First-principles data

Compound	Symmetry	Case	Method	Remark	Result
PdRhYCa	F4̄3m	-	vdW-DF2	-	density of states N(E) averaged over approximately E_F ± 0.4 eV 0.458 states/eV per atom
NpSbTe	P4/nmm	neutral Np-site vacancy, 24 atoms/cell	DFT-r2SCAN	doubtful: the run may have ended in a false, metastable or unconverged electronic or spin state	density of states N(E) averaged over approximately E_F ± 0.4 eV 0.695 states/eV per atom; spin polarization ratio near the Fermi energy 66.38 %; net μ_spin per cell 25.42 Bohr magnetons; largest local magnetic moment (spin contribution) 3.737 Bohr magnetons
Al₂Ru₃Ti	P4/mmm	-	HSEsol	-	density of states N(E) averaged over approximately E_F ± 0.4 eV 0.435 states/eV per atom
Cu₃CoY₄	Pmm2	Fe replacing Cu (site 3 of 3), substituted fraction x = 1/12	DFT-r2SCAN	-	density of states N(E) averaged over approximately E_F ± 0.4 eV 0.832 states/eV per atom
In₂AsSb	P4/nmm	S replacing As, substituted fraction x = 1/8	DFT-r2SCAN	-	density of states N(E) averaged over approximately E_F ± 0.4 eV 0.351 states/eV per atom
Al₂Ta₃Zr₃C₄	P3m1	-	r2SCAN+SOC	-	density of states N(E) averaged over approximately E_F ± 0.4 eV 0.301 states/eV per atom
AuNiBi2	P-3m1	-	mBEEF	-	density of states N(E) averaged over approximately E_F ± 0.4 eV 0.484 states/eV per atom
SnAlZn₂Ba	I4mm	In replacing Al, substituted fraction x = 1/5	r2SCAN+SOC	-	density of states N(E) averaged over approximately E_F ± 0.4 eV 0.325 states/eV per atom
HfRhPdSn	F-43m	neutral Hf vacancy, 32-atom cell	DFT-r2SCAN	-	density of states N(E) averaged over approximately E_F ± 0.4 eV 0.572 states/eV per atom
C15 Co₂Nb	Fd3̄m	Rh replacing Co, substituted fraction x = 1/16	r2SCAN+rVV10	-	density of states N(E) averaged over approximately E_F ± 0.4 eV 1.407 states/eV per atom
ZnPd₄Mn₃	I4/mmm	neutral Pd-site vacancy, 32 atoms/cell	DFT-PBEsol	-	density of states N(E) averaged over approximately E_F ± 0.4 eV 0.406 states/eV per atom; net μ_spin per cell 0.024 Bohr magnetons; largest local magnetic moment (spin contribution) 3.918 Bohr magnetons
Au8AgZn5	I-4	In substituting for Zn (site 1 of 2), 1 in 10	DFT-HSE06	-	density of states N(E) averaged over approximately E_F ± 0.4 eV 0.236 states/eV per atom
Ni₂VSi₃	P4̄m2	-	DFT (LDA)	-	density of states N(E) averaged over approximately E_F ± 0.4 eV 0.659 states/eV per atom
CuCo₃TaTi	R3m	Sc replacing Ti, substituted fraction x = 1/4	optB88-vdW	-	density of states N(E) averaged over approximately E_F ± 0.4 eV 1.313 states/eV per atom
CaPt4Al6	P-6m2	In substituting for Al (5-fold site), 1 in 18	TM	-	density of states N(E) averaged over approximately E_F ± 0.4 eV 0.362 states/eV per atom
Mo₅VNb₂	I4/mmm	Ta replacing Nb, 25% Ta doping	r2SCAN+D3(BJ)-ATM	-	density of states N(E) averaged over approximately E_F ± 0.4 eV 0.602 states/eV per atom
Ti6Ga2As	P-62m	-	WC	-	density of states N(E) averaged over approximately E_F ± 0.4 eV 0.925 states/eV per atom
In₃Pt₁₂Mn	P4/mmm	-	DFT-PBEsol	-	density of states N(E) averaged over approximately E_F ± 0.4 eV 0.702 states/eV per atom; spin polarization ratio near the Fermi energy 14.37 %; largest local magnetic moment (spin contribution) 3.668 Bohr magnetons
In₃Te₄	P4̄3m	Cd replacing In, substituted fraction x = 1/12	DFT-HSE06	-	density of states N(E) averaged over approximately E_F ± 0.4 eV 0.375 states/eV per atom
SnRhIrHf	I4̄m2	Ta replacing Hf, substituted fraction x = 1/8	vdW-DF2	-	density of states N(E) averaged over approximately E_F ± 0.4 eV 0.527 states/eV per atom
iridium oxide	P4₂/mnm	Te replacing Ir, substituted fraction x = 1/16	DFT (LDA)	-	density of states N(E) averaged over approximately E_F ± 0.4 eV 0.462 states/eV per atom
ZrHfN₂	P6̄m2	Ta replacing Hf, 25% Ta doping	DFT-HSE06	-	density of states N(E) averaged over approximately E_F ± 0.4 eV 0.224 states/eV per atom
Sn₂Ge₃C	P3m1	B replacing C, substituted fraction x = 1/4	DFT-r2SCAN	-	density of states N(E) averaged over approximately E_F ± 0.4 eV 0.115 states/eV per atom
MoWV₂S₈	P6̄m2	neutral native W interstitial, 36 atoms/cell	rVV10	-	density of states N(E) averaged over approximately E_F ± 0.4 eV 0.347 states/eV per atom; spin polarization ratio near the Fermi energy -13.03 %; net μ_spin per cell 2.33 Bohr magnetons; largest local magnetic moment (spin contribution) 0.707 Bohr magnetons